compound  symmetry  method  result  measured
SnSe  R-3m  HSE  theoretical bandgap energy 0.24 eV  SnSe (orthorhombic, Pnma): band gap 0.9 eV
Cd2SnSSe2  P-3m1  LDA  electronic density of states near the Fermi level (within about 0.2 eV) 0.122 states/eV per atom  -